Relaxed structures from a DFT study of these cases:
- an As vacancy with added S near the interface of Al2O3 on cation-terminated In0.5Ga0.5As(001)
- an As vacancy near the interface of Al2O3 on cation-terminated In0.5Ga0.5As(001)

They can include metastable forms and reference structures, such as a clean host or a free molecule. Learned potentials proposed many of the starting structures, and made any amorphous part.

A periodic cell (Al58As47Ga28H2In28O98S, net moment 1 μB), relaxed in r2SCAN:
262
Lattice="11.849 0 0 0 11.7451 0 0.4268 0.5867 31.418" pbc="T T T"
In 6.53 5.648 0.021
In 0.469 0.138 0.059
Ga 9.101 3.158 0.104
O 7.877 10.614 0.139
Ga 2.67 3.331 0.244
In 11.445 6.615 0.275
In 6.138 0.084 0.469
Ga 8.98 9.293 0.849
Ga 2.909 9.189 0.852
As 4.397 4.752 1.516
As 7.663 1.828 1.663
As 10.27 4.726 1.664
As 7.546 7.48 1.744
As 1.697 1.679 1.825
As 1.562 7.479 1.828
As 10.561 10.794 1.881
As 4.431 10.636 2.007
In 0.062 3.226 3.119
In 5.937 3.28 3.08
Ga 9.037 0.376 3.222
Ga 3.121 6.091 3.186
Ga 8.895 6.085 3.243
In 6.01 8.968 3.282
In 0.092 9.125 3.311
Ga 3.018 0.353 3.396
As 1.711 4.636 4.626
As 7.657 10.541 4.614
As 4.48 1.798 4.714
As 10.329 1.841 4.713
As 7.539 4.634 4.694
As 4.353 7.59 4.731
As 10.313 7.577 4.67
As 1.701 10.546 4.793
In 6.058 0.241 6.122
In 0.114 6.124 6.102
Ga 8.973 9.074 6.126
In 11.904 0.308 6.164
Ga 3.057 3.213 6.152
Ga 8.941 3.227 6.18
In 5.992 6.134 6.174
Ga 3.042 9.071 6.224
As 1.692 1.749 7.623
As 7.616 1.717 7.634
As 4.404 4.657 7.64
As 10.351 4.683 7.604
As 1.667 7.582 7.638
As 7.602 7.627 7.613
As 4.446 10.544 7.619
As 10.322 10.539 7.609
Ga 3.063 0.258 9.062
Ga 8.977 0.25 9.098
In 6.014 3.186 9.097
In 11.924 3.2 9.095
Ga 3.036 6.109 9.088
Ga 8.989 6.153 9.052
In 6.003 9.068 9.115
In 11.904 9.061 9.082
As 7.644 4.677 10.521
As 4.411 7.547 10.55
As 1.679 10.533 10.509
As 4.424 1.702 10.553
As 10.35 1.71 10.571
As 1.671 4.668 10.572
As 10.333 7.579 10.569
As 7.606 10.536 10.572
Ga 2.997 9.01 11.944
In 11.971 0.242 12.03
Ga 3.049 3.171 11.984
Ga 8.994 3.219 12.007
In 6.053 6.111 12.023
Ga 8.948 9.038 12.015
In 6.051 0.289 12.058
In 11.936 6.129 12.069
As 4.384 10.458 13.346
As 4.442 4.603 13.441
As 10.337 10.498 13.437
As 1.708 1.74 13.497
As 7.617 1.834 13.511
As 10.363 4.634 13.546
As 1.641 7.647 13.535
As 7.624 7.565 13.534
Ga 9.057 0.321 14.832
Ga 3.059 6.08 14.824
Ga 3.034 11.865 14.812
In 5.922 9.046 14.888
In 11.977 3.179 15.038
Ga 8.997 6.085 15.028
In 5.959 3.221 15.073
In 11.754 8.998 15.051
S 1.956 4.558 16.194
As 7.571 10.66 16.158
As 4.633 1.285 16.299
As 1.592 10.568 16.305
As 4.429 7.461 16.37
As 10.416 1.597 16.506
As 7.659 4.571 16.546
As 10.339 7.427 16.636
Ga 8.762 9.085 17.511
Ga 2.84 8.865 17.555
In 6.396 6.47 17.807
In 0.456 5.763 17.889
Ga 8.933 2.876 18.003
In 0.407 0.402 18.059
In 6.419 11.995 18.112
Ga 3.427 1.984 18.169
O 1.434 7.733 18.166
O 7.303 8.238 18.411
O 1.625 2.067 18.619
O 7.931 1.529 18.929
O 4.446 3.267 19.023
H 9.709 3.756 19.015
O 3.227 9.896 18.963
O 8.732 10.215 19.11
O 3.487 6.021 19.5
O 4.059 0.83 19.602
Al 0.892 8.301 19.702
O 5.882 10.544 19.712
O 0.825 4.666 19.761
Al 4.653 4.807 19.788
O 6.149 5.808 19.805
O 11.283 9.249 19.828
Al 7.231 9.379 19.787
O 11.682 11.696 19.996
Al 1.213 2.985 20.08
Al 10.156 10.677 20.14
Al 4.081 10.848 20.09
Al 4.441 2.279 20.702
O 11.833 7.075 20.677
Al 8.051 1.492 20.761
O 11.515 2.52 20.798
O 6.316 2.185 20.931
O 2.253 8.31 20.858
Al 3.179 6.844 20.956
O 9.617 0.547 21.11
O 2.652 2.967 21.125
Al 0.527 5.543 21.238
O 7.178 8.274 21.212
O 4.826 4.043 21.417
Al 6.239 6.728 21.355
O 8.6 3.131 21.494
Al 10.895 8.436 21.469
O 9.513 9.68 21.51
Al 11.466 0.862 21.623
O 3.224 10.63 21.746
Al 10.339 3.311 21.917
Al 6.763 3.708 21.925
O 7.406 11.929 21.944
O 2.193 5.702 21.975
O 4.601 6.978 21.982
O 4.369 1.152 22.197
O 10.983 4.954 22.187
O 1.288 0.948 22.382
O 6.979 5.471 22.37
Al 2.166 9.273 22.361
Al 3.1 4.131 22.455
O 9.82 7.449 22.51
O 0.339 9.138 22.515
Al 6.05 1.08 22.641
Al 8.417 8.629 22.561
Al 9.023 11.493 22.814
Al 2.895 12.078 22.834
O 10.894 11.495 23.048
O 11.055 2.368 23.239
O 6.567 2.714 23.373
Al 10.301 6.054 23.46
O 1.624 3.797 23.604
O 2.877 8.139 23.575
O 4.184 4.797 23.706
O 8.541 10.011 23.747
Al 1.086 2.096 23.779
Al 3.814 6.605 23.789
Al 11.864 10.304 23.836
O 8.878 1.2 23.948
O 7.571 7.73 23.88
O 1.854 10.407 24.026
Al 7.317 6.015 24.052
O 8.987 5.211 24.243
O 2.835 1.334 24.345
O 6.223 0.48 24.399
O 11.765 6.403 24.414
Al 7.379 1.801 24.618
Al 1.197 5.151 24.73
O 5.266 6.835 24.76
Al 10.352 1.708 24.885
Al 2.431 9.024 25.045
O 12.128 1.473 25.221
Al 5.065 4.721 25.249
O 2.641 5.99 25.246
Al 8.175 8.97 25.152
O 11.05 9.603 25.23
O 6.831 4.827 25.261
O 6.364 9.577 25.433
O 9.485 7.611 25.57
Al 8.57 4.17 25.716
Al 11.42 7.814 25.691
O 10.268 3.386 25.775
Al 3.72 1.511 25.878
Al 5.407 8.185 25.912
Al 6.1 11.258 25.878
O 4.65 3.078 25.965
O 7.858 2.554 26.084
O 1.27 8.36 26.17
O 3.741 8.809 26.184
O 9.775 0.531 26.275
O 1.054 4.344 26.309
O 4.595 11.854 26.548
O 8.614 9.738 26.73
Al 10.308 10.541 26.703
Al 0.764 1.084 26.838
O 4.551 5.401 26.916
Al 2.641 5.147 27.017
O 11.17 6.607 27.041
O 2.418 1.532 27.12
Al 11.44 3.699 27.091
Al 9.404 6.683 27.065
O 6.606 7.498 27.085
O 12.119 11.209 27.06
O 6.968 12.087 27.225
O 8.765 5.066 27.261
Al 8.488 1.3 27.373
Al 2.618 8.147 27.564
Al 4.878 3.702 27.734
O 11.572 2.102 27.867
O 1.942 6.503 27.97
Al 5.627 6.361 28.127
Al 7.656 8.86 28.059
O 3.121 3.851 28.209
O 10.846 9.478 28.213
Al 12.135 6.242 28.441
O 4.194 7.614 28.369
Al 5.433 12.156 28.367
O 4.932 2.136 28.477
O 8.847 2.689 28.545
O 6.3 4.641 28.465
O 8.888 7.484 28.483
O 6.091 9.735 28.465
Al 12.23 10.451 28.619
Al 8.043 4.241 28.723
O 11.771 4.532 28.686
O 1.979 9.564 28.67
Al 3.097 1.995 28.758
O 9.249 12.071 28.825
Al 10.563 1.452 29.224
O 3.729 11.939 29.151
Al 5.203 8.591 29.431
Al 10.019 8.5 29.47
O 8.465 9.523 29.541
O 11.46 7.212 29.679
O 11.76 11.807 29.715
O 6.18 7.13 29.752
Al 3.038 10.505 29.756
Al 8.083 11.181 29.795
O 6.532 12.063 29.841
O 1.733 2.166 29.915
Al 0.649 3.569 30.023
O 8.337 4.769 30.439
O 10.905 2.709 30.571
O 4.181 9.402 30.58
H 4.133 3.274 30.686
O 1.5 4.681 31.074
O 10.476 8.826 31.193
O 2.138 10.798 31.239

A periodic cell (Al58As47Ga28H2In28O98S, net moment 1 μB), relaxed in r2SCAN:
262
Lattice="11.849 0 0 0 11.7451 0 0.4268 0.5867 31.418" pbc="T T T"
In 6.547 5.627 0.029
In 0.473 0.113 0.066
Ga 9.111 3.135 0.106
O 7.888 10.597 0.137
Ga 2.677 3.315 0.244
In 11.448 6.606 0.279
In 6.146 0.068 0.46
Ga 2.923 9.177 0.866
Ga 8.991 9.28 0.854
As 4.397 4.75 1.514
As 7.661 1.819 1.66
As 10.27 4.718 1.663
As 7.548 7.475 1.745
As 1.693 1.674 1.825
As 1.562 7.475 1.834
As 10.562 10.788 1.886
As 4.437 10.639 2.009
In 0.066 3.228 3.119
In 5.936 3.28 3.077
Ga 9.037 0.377 3.222
Ga 3.123 6.093 3.188
Ga 8.898 6.086 3.243
In 6.016 8.972 3.281
In 0.096 9.125 3.318
Ga 3.019 0.36 3.394
As 1.706 4.647 4.625
As 7.654 10.552 4.614
As 4.473 1.811 4.713
As 10.324 1.854 4.709
As 7.534 4.644 4.688
As 4.349 7.605 4.728
As 10.308 7.586 4.671
As 1.698 10.562 4.79
In 6.055 0.258 6.116
Ga 3.052 3.233 6.15
In 0.112 6.14 6.103
Ga 8.971 9.091 6.126
In 11.902 0.326 6.16
Ga 8.937 3.246 6.175
In 5.991 6.152 6.167
Ga 3.041 9.097 6.22
As 7.6 1.746 7.623
As 1.681 1.778 7.62
As 4.395 4.686 7.631
As 10.339 4.707 7.602
As 1.657 7.618 7.628
As 7.593 7.651 7.609
As 4.44 10.575 7.618
As 10.312 10.568 7.605
Ga 3.06 0.303 9.058
Ga 8.96 0.286 9.086
In 6.005 3.22 9.09
In 11.91 3.227 9.096
Ga 3.031 6.153 9.069
Ga 8.982 6.186 9.052
In 5.996 9.099 9.112
In 11.895 9.096 9.078
As 1.654 4.727 10.544
As 7.627 4.715 10.517
As 4.401 7.581 10.543
As 1.673 10.58 10.494
As 4.409 1.758 10.557
As 10.316 1.751 10.565
As 10.319 7.621 10.564
As 7.595 10.577 10.56
Ga 2.991 9.062 11.926
In 6.044 0.335 12.044
In 11.946 0.281 12.004
Ga 3.036 3.264 11.965
Ga 8.967 3.265 12.015
In 6.052 6.161 12.025
Ga 8.936 9.088 12.013
In 11.926 6.171 12.06
As 4.361 10.518 13.326
As 1.646 1.853 13.432
As 10.347 10.527 13.432
As 7.593 1.876 13.516
As 4.432 4.678 13.459
As 10.316 4.725 13.543
As 7.612 7.621 13.531
As 1.605 7.726 13.518
Ga 2.998 12.001 14.71
Ga 9.049 0.351 14.812
Ga 3.079 6.233 14.789
In 5.957 9.165 14.872
In 11.873 3.207 14.999
In 5.906 3.231 15.099
Ga 9.006 6.204 15.081
In 11.662 8.965 15.093
S 1.943 4.632 16.131
As 4.609 1.239 16.239
As 1.518 10.687 16.174
As 7.633 10.685 16.172
As 4.428 7.607 16.39
As 10.399 1.648 16.504
As 7.655 4.595 16.519
As 10.398 7.378 16.766
Ga 2.783 9.086 17.446
Ga 8.773 9.059 17.54
In 6.393 6.473 17.761
In 0.385 0.43 18.04
Ga 9.041 3.018 18.041
O 1.529 7.811 18.146
In 6.543 0.369 18.152
Ga 3.426 1.869 18.159
In 1.622 5.775 18.22
O 7.277 8.223 18.374
O 1.615 2.087 18.599
H 9.851 3.993 18.934
O 8.155 1.659 18.973
O 4.395 3.215 19.018
O 2.605 9.97 19.092
O 8.649 10.191 19.168
O 3.374 5.921 19.51
O 3.908 0.758 19.653
O 0.819 4.631 19.746
Al 1.152 8.633 19.668
Al 4.653 4.735 19.794
O 6.048 5.837 19.774
Al 7.083 9.329 19.771
O 11.367 9.304 19.792
O 5.537 10.167 19.785
O 11.643 11.743 19.97
Al 1.205 2.932 20.1
Al 10.144 10.662 20.131
Al 3.875 10.755 20.1
O 12.025 7.142 20.602
Al 4.418 2.215 20.699
Al 8.092 1.494 20.77
O 11.505 2.521 20.819
O 6.321 2.157 20.905
O 2.396 8.306 20.939
Al 3.181 6.794 21.034
O 2.639 2.942 21.141
O 9.629 0.523 21.162
Al 0.516 5.579 21.21
O 7.225 8.21 21.191
O 4.815 4.005 21.415
Al 6.257 6.699 21.352
Al 10.991 8.412 21.392
O 8.607 3.124 21.528
O 9.597 9.641 21.502
Al 11.452 0.846 21.637
O 3.159 10.63 21.803
Al 10.342 3.314 21.944
Al 6.768 3.66 21.928
O 7.411 11.894 21.915
O 2.184 5.646 21.98
O 4.62 6.892 21.997
O 4.371 1.144 22.211
O 11.004 4.959 22.162
O 6.991 5.422 22.343
O 1.276 0.945 22.392
Al 3.092 4.083 22.484
O 9.899 7.417 22.455
Al 8.485 8.584 22.512
O 0.38 9.124 22.507
Al 2.196 9.245 22.451
Al 6.057 1.028 22.628
Al 9.033 11.461 22.816
Al 2.89 12.095 22.835
O 10.909 11.48 23.089
O 11.049 2.365 23.263
O 6.56 2.664 23.368
Al 10.325 6.045 23.457
O 1.627 3.766 23.631
O 2.908 8.094 23.635
O 4.19 4.75 23.725
O 8.558 9.963 23.719
Al 1.069 2.075 23.8
Al 3.827 6.555 23.843
O 7.62 7.676 23.836
Al 11.866 10.259 23.847
O 8.873 1.162 23.952
Al 7.35 5.967 24.024
O 1.842 10.346 24.095
O 9.018 5.163 24.219
O 2.831 1.312 24.357
O 11.783 6.372 24.428
O 6.229 12.173 24.389
Al 7.373 1.759 24.62
Al 1.2 5.115 24.754
O 5.293 6.796 24.772
Al 10.349 1.663 24.892
Al 8.189 8.923 25.122
Al 2.435 8.981 25.104
O 12.126 1.442 25.237
O 6.856 4.784 25.236
O 11.053 9.549 25.239
Al 5.092 4.666 25.259
O 2.65 5.947 25.27
O 6.374 9.524 25.416
O 9.491 7.556 25.561
Al 8.585 4.129 25.709
Al 11.429 7.772 25.711
O 10.272 3.344 25.789
Al 3.728 1.469 25.885
Al 5.417 8.144 25.925
Al 6.109 11.207 25.869
O 4.673 3.029 25.973
O 7.861 2.516 26.082
O 1.273 8.307 26.216
O 3.752 8.755 26.231
O 1.059 4.304 26.328
O 9.777 12.232 26.277
O 4.602 11.804 26.539
O 8.615 9.688 26.713
Al 10.308 10.497 26.704
Al 0.771 1.04 26.847
O 4.566 5.354 26.921
Al 2.65 5.101 27.035
O 2.425 1.49 27.124
Al 11.443 3.654 27.103
Al 9.403 6.643 27.066
O 11.169 6.561 27.053
O 6.604 7.457 27.1
O 12.126 11.166 27.066
O 6.974 12.042 27.216
O 8.76 5.028 27.256
Al 8.49 1.263 27.374
Al 2.622 8.091 27.607
Al 4.89 3.655 27.745
O 11.579 2.058 27.877
O 1.944 6.447 27.995
Al 5.629 6.321 28.147
Al 7.652 8.822 28.051
O 3.135 3.804 28.216
O 10.841 9.443 28.216
O 4.191 7.553 28.414
O 6.077 9.699 28.449
Al 5.438 12.099 28.361
O 4.941 2.085 28.479
O 8.846 2.653 28.546
O 6.304 4.601 28.482
Al 12.132 6.199 28.456
O 8.889 7.45 28.481
Al 12.229 10.41 28.627
Al 8.05 4.207 28.726
O 11.764 4.489 28.697
O 1.977 9.516 28.696
Al 3.106 1.948 28.763
O 9.255 12.035 28.825
O 3.731 11.894 29.146
Al 10.57 1.409 29.233
Al 5.21 8.558 29.443
Al 10.013 8.467 29.47
O 8.454 9.489 29.535
O 11.455 7.18 29.685
O 11.764 11.767 29.724
O 6.204 7.106 29.759
Al 3.04 10.468 29.768
Al 8.09 11.149 29.795
O 6.535 12.018 29.837
O 1.741 2.128 29.919
Al 0.655 3.531 30.029
O 8.35 4.744 30.437
O 10.91 2.671 30.579
O 4.193 9.376 30.593
H 4.143 3.253 30.692
O 1.505 4.653 31.069
O 10.478 8.812 31.188
O 2.149 10.778 31.25

A periodic cell (Al58As47Ga28H2In28O98S, charge +1), relaxed in r2SCAN:
262
Lattice="11.849 0 0 0 11.7451 0 0.4268 0.5867 31.418" pbc="T T T"
In 6.528 5.646 0.017
In 0.472 0.131 0.056
Ga 9.099 3.154 0.101
O 7.891 10.616 0.14
Ga 2.668 3.326 0.24
In 11.445 6.611 0.273
In 6.144 0.074 0.471
Ga 2.912 9.177 0.851
Ga 8.986 9.289 0.852
As 4.401 4.74 1.519
As 7.669 1.818 1.666
As 10.274 4.717 1.664
As 7.552 7.471 1.747
As 1.703 1.669 1.825
As 1.566 7.466 1.829
As 10.57 10.784 1.887
As 4.436 10.622 2.007
In 0.066 3.215 3.115
In 5.942 3.267 3.08
Ga 9.043 0.364 3.224
Ga 3.125 6.078 3.187
Ga 8.9 6.071 3.243
In 6.015 8.956 3.282
In 0.1 9.111 3.313
Ga 3.026 0.34 3.393
As 1.715 4.621 4.632
As 7.665 10.524 4.621
As 4.489 1.783 4.719
As 10.338 1.828 4.717
As 7.548 4.617 4.698
As 4.361 7.576 4.736
As 10.323 7.559 4.676
As 1.712 10.53 4.796
In 6.067 0.223 6.124
Ga 3.062 3.196 6.15
In 0.121 6.106 6.11
Ga 8.983 9.054 6.127
In 11.913 0.291 6.159
Ga 8.948 3.209 6.182
In 6 6.117 6.17
Ga 3.053 9.057 6.226
As 1.702 1.728 7.628
As 7.628 1.694 7.645
As 4.413 4.638 7.642
As 10.355 4.66 7.619
As 1.682 7.563 7.648
As 7.613 7.602 7.62
As 4.458 10.525 7.633
As 10.335 10.518 7.614
Ga 3.074 0.244 9.065
Ga 8.991 0.221 9.099
In 6.019 3.164 9.091
In 11.932 3.174 9.097
Ga 3.053 6.09 9.09
Ga 8.99 6.127 9.062
In 6.018 9.043 9.116
In 11.917 9.043 9.082
As 7.638 4.647 10.541
As 1.697 10.513 10.519
As 4.432 1.689 10.568
As 10.367 1.674 10.585
As 1.682 4.647 10.574
As 4.436 7.518 10.567
As 10.346 7.554 10.572
As 7.623 10.504 10.583
Ga 3.026 8.995 11.938
In 6.065 0.264 12.047
Ga 3.055 3.163 11.987
Ga 8.993 3.176 11.999
Ga 8.967 9.003 12.017
In 11.992 11.957 12.047
In 6.057 6.075 12.059
In 11.947 6.104 12.06
As 4.415 10.431 13.356
As 1.735 1.728 13.515
As 7.63 1.791 13.523
As 4.421 4.583 13.497
As 10.373 4.593 13.528
As 1.66 7.625 13.524
As 10.358 10.449 13.455
As 7.664 7.52 13.563
Ga 9.078 0.28 14.834
Ga 3.07 11.849 14.805
Ga 3.056 6.099 14.856
In 5.954 9.007 14.886
In 11.94 3.116 15.022
Ga 9.002 5.986 15.033
In 11.806 8.963 15.05
In 5.971 3.178 15.075
S 1.819 4.624 16.237
As 7.649 10.565 16.168
As 4.662 1.244 16.321
As 1.595 10.588 16.29
As 4.441 7.472 16.406
As 10.409 1.558 16.523
As 7.648 4.538 16.565
As 10.404 7.327 16.644
Ga 2.885 8.95 17.541
Ga 8.837 9.023 17.586
In 6.413 6.458 17.821
In 0.587 5.949 17.916
Ga 8.933 2.855 18.006
In 0.423 0.402 18.078
In 6.475 11.946 18.084
Ga 3.438 1.976 18.176
O 1.464 7.834 18.183
O 7.36 8.201 18.445
O 1.621 2.1 18.576
O 7.926 1.52 18.931
O 4.435 3.29 19.003
H 9.722 3.745 18.999
O 3.125 9.964 18.997
O 8.733 10.226 19.117
O 3.415 6.024 19.494
O 4.039 0.851 19.622
O 0.711 4.724 19.644
Al 0.938 8.431 19.723
O 5.858 10.521 19.677
Al 4.606 4.827 19.784
O 6.098 5.835 19.808
O 11.29 9.319 19.811
Al 7.231 9.378 19.798
Al 1.18 3.036 20.018
O 11.676 11.756 20.013
Al 4.066 10.873 20.104
Al 10.151 10.732 20.157
O 11.843 7.129 20.598
Al 4.426 2.312 20.699
Al 8.029 1.516 20.768
O 11.506 2.578 20.779
O 6.302 2.219 20.924
O 2.274 8.346 20.883
Al 3.146 6.85 20.966
O 9.602 0.579 21.116
O 2.606 3.029 21.073
Al 0.476 5.582 21.184
O 7.158 8.287 21.222
O 4.787 4.064 21.411
Al 6.212 6.744 21.366
Al 10.89 8.465 21.445
O 8.584 3.159 21.485
O 9.503 9.694 21.494
Al 11.458 0.922 21.651
O 3.238 10.655 21.766
Al 10.32 3.345 21.909
Al 6.749 3.731 21.93
O 2.129 5.7 21.929
O 7.383 11.949 21.936
O 4.57 6.973 21.982
O 4.346 1.206 22.2
O 10.958 4.994 22.158
O 1.29 0.98 22.382
Al 3.064 4.155 22.442
O 6.952 5.489 22.374
Al 2.175 9.299 22.391
O 9.827 7.469 22.485
O 0.338 9.158 22.491
Al 6.03 1.103 22.647
Al 8.418 8.644 22.559
Al 9.008 11.518 22.82
Al 2.891 12.105 22.838
O 10.884 11.511 23.043
O 11.044 2.369 23.207
O 6.551 2.731 23.373
Al 10.282 6.082 23.465
O 1.614 3.812 23.604
O 2.873 8.146 23.586
O 4.16 4.808 23.704
O 8.539 10.029 23.74
Al 1.092 2.111 23.79
Al 3.817 6.619 23.821
Al 11.85 10.311 23.828
O 8.862 1.224 23.94
O 7.586 7.745 23.875
O 1.841 10.408 24.025
Al 7.272 6.042 24.066
O 8.965 5.23 24.233
O 6.207 0.493 24.396
O 2.825 1.337 24.357
O 11.756 6.415 24.408
Al 7.363 1.816 24.623
Al 1.188 5.168 24.732
O 5.298 6.857 24.736
Al 10.34 1.719 24.882
Al 2.423 9.032 25.058
Al 8.18 8.983 25.149
O 12.116 1.489 25.216
Al 5.057 4.671 25.238
O 2.634 6.01 25.245
O 11.045 9.608 25.222
O 6.816 4.819 25.252
O 6.368 9.585 25.426
O 9.488 7.616 25.566
Al 8.563 4.182 25.706
Al 11.416 7.822 25.697
O 10.267 3.4 25.758
Al 3.712 1.494 25.89
Al 5.413 8.196 25.913
Al 6.096 11.263 25.876
O 4.651 3.052 25.962
O 7.857 2.564 26.084
O 1.264 8.367 26.178
O 3.742 8.805 26.183
O 9.768 0.538 26.262
O 1.054 4.349 26.304
O 4.587 11.837 26.549
O 8.614 9.744 26.728
Al 10.305 10.549 26.703
Al 0.755 1.089 26.834
O 4.55 5.388 26.892
Al 2.64 5.146 27.02
O 11.168 6.603 27.038
O 2.41 1.525 27.125
Al 11.435 3.706 27.086
Al 9.402 6.686 27.061
O 6.611 7.497 27.076
O 12.111 11.214 27.053
O 6.963 12.095 27.218
O 8.758 5.07 27.254
Al 8.484 1.306 27.372
Al 2.619 8.143 27.568
Al 4.877 3.694 27.734
O 11.563 2.107 27.859
O 1.941 6.501 27.969
Al 5.628 6.357 28.114
Al 7.657 8.861 28.058
O 3.123 3.848 28.205
O 10.847 9.478 28.208
Al 12.133 6.242 28.44
O 4.197 7.603 28.361
Al 5.434 12.146 28.372
O 4.93 2.128 28.474
O 8.842 2.691 28.542
O 6.296 4.638 28.458
O 8.888 7.487 28.479
O 6.085 9.731 28.454
Al 12.232 10.451 28.612
Al 8.04 4.242 28.719
O 11.771 4.531 28.683
O 1.982 9.563 28.666
Al 3.096 1.989 28.763
O 9.254 12.07 28.815
Al 10.566 1.451 29.221
O 3.73 11.936 29.157
Al 5.204 8.584 29.425
Al 10.021 8.501 29.468
O 8.465 9.525 29.539
O 6.185 7.126 29.743
O 11.459 7.212 29.677
O 11.764 11.807 29.71
Al 3.038 10.5 29.758
Al 8.094 11.184 29.796
O 6.538 12.056 29.842
O 1.73 2.165 29.916
Al 0.647 3.569 30.023
O 8.334 4.766 30.437
O 10.903 2.707 30.568
O 4.181 9.392 30.576
H 4.133 3.275 30.68
O 1.498 4.678 31.077
O 10.477 8.823 31.192
O 2.139 10.788 31.241
